DFT results

A Ga atom (neighbours O at 1.79, 1.79, 1.88 and 1.95 Å; nearest metal Ga at 2.62 Å; 2.44 Å from the defect) at an O vacancy (charge +2; the missing O was bonded to 2 Ga and 1 Zn; nearest metals Zn at 2.1 Å, Ga at 2.4 Å, Ga at 2.6 Å, Ga at 2.9 Å and Ga at 3.2 Å) in a-Ga-Zn-O (cation ratio Ga:Zn = 5:1) was studied in r2SCAN (remark: such values missed their lab check; a learned potential made the glass), where its quadrupole coupling C_Q of ⁷¹Ga equals 31.0 MHz and its field-gradient asymmetry η equals 0.51.

Within r2SCAN, a Ga atom (neighbours O at 1.84, 1.87, 1.92 and 1.97 Å; H at 1.73 Å; nearest metal In at 3.11 Å; 1.73 Å from the defect) at an O vacancy with one H 4.3 Å away (charge -1; as H on metal; the missing O was bonded to 2 In and 1 Ga; the metals nearest to the vacant site are In at 1.8 Å, In at 2.0 Å, In at 2.2 Å, In at 2.3 Å and In at 3.8 Å) in a-In-Ga-O (cation ratio In:Ga = 2:1) (remark: such values missed their lab check; a learned potential made the glass; it may ionize in a larger cell; metals trap two of the electrons, and in HSE06 such forms are almost never as stable as charge +1) is found to have a quadrupole coupling C_Q of ⁷¹Ga of -10.5 MHz and a field-gradient asymmetry η of 0.22.

Within LAK on r2SCAN geometries, a Ga atom (bonded to 4 O; 2.63 Å from the defect) at interstitial H (charge -1; as a hydroxyl; nearest metals Zn at 2.4 Å, Zn at 2.4 Å, Ga at 2.6 Å, In at 2.7 Å and Ga at 3.0 Å) in amorphous In-Ga-Zn oxide (In:Ga:Zn = 1:3:6) (remark: such values missed their lab check; a learned potential made the glass; metals trap two of the electrons, and in HSE06 such forms are almost never as stable as charge +1; includes a lasting rearrangement of the glass) is found to have a quadrupole coupling C_Q of ⁷¹Ga of -6.1 MHz.

A Ga atom (bonded to 5 O at 1.91 to 2.04 Å) in amorphous In-Ga-Zn-O (In:Ga:Zn = 1:4:1) (non-defective cell, melt-quench realization 5) was studied in LAK on r2SCAN geometries (remark: such values missed their lab check; a learned potential made the glass), where its quadrupole coupling C_Q of ⁷¹Ga equals -11.5 MHz.

A Ga atom (bonded to 5 O; 3.52 Å from the defect) at an O vacancy (charge 0; the missing O was bonded to 3 Ga; nearest metals Ga at 1.7 Å, Ga at 2.2 Å, Ga at 2.2 Å, Ga at 3.4 Å and Ga at 3.5 Å) in a-In-Ga-O (cation ratio In:Ga = 1:5) was studied in HSE06 on r2SCAN geometries (remark: such values missed their lab check; a learned potential made the glass; includes a lasting rearrangement of the glass), where its quadrupole coupling C_Q of ⁷¹Ga equals 12.8 MHz.

Within HSE06 on r2SCAN geometries, a Ga atom (with a share of the trapped electrons; neighbours O at 1.89 and 2.03 Å; H at 1.70 Å; nearest metal In at 2.64 Å; 1.53 Å from the defect) at an O vacancy holding one H (charge -1; as H on metal; the missing O was bonded to 3 In and 1 Ga; nearest metals Ga at 1.5 Å, In at 2.4 Å, In at 2.4 Å, In at 2.5 Å and Ga at 3.6 Å) in amorphous In-Ga oxide (In:Ga = 1:1) (remark: such values missed their lab check; a learned potential made the glass; it may ionize in a larger cell; metals trap two of the electrons, and in HSE06 such forms are almost never as stable as charge +1; the sign means little, as η is near 1) is found to have a quadrupole coupling C_Q of ⁷¹Ga of -17.0 MHz and a field-gradient asymmetry η of 0.91.

A Ga atom (bonded to 5 O at 1.87 to 2.15 Å) in amorphous In-Ga-Zn-O (In:Ga:Zn = 1:1:4) (non-defective cell, melt-quench realization 6) was studied in r2SCAN with semicore states (remark: such values missed their lab check; a learned potential made the glass), where its quadrupole coupling C_Q of ⁷¹Ga equals 12.1 MHz.

A Ga atom (with a share of the trapped electrons; neighbours O at 1.87, 1.89 and 1.91 Å; nearest metal In at 2.67 Å; 1.78 Å from the defect) at an O vacancy (charge 0; the missing O was bonded to 1 In and 2 Ga; nearest metals In at 1.7 Å, Ga at 1.8 Å, Ga at 2.8 Å, Ga at 3.1 Å and In at 3.3 Å) in a-In-Ga-O (cation ratio In:Ga = 1:2) was studied in LAK on r2SCAN geometries (remark: such values missed their lab check; a learned potential made the glass; includes a lasting rearrangement of the glass), where its quadrupole coupling C_Q of ⁷¹Ga equals -17.6 MHz and its field-gradient asymmetry η equals 0.79.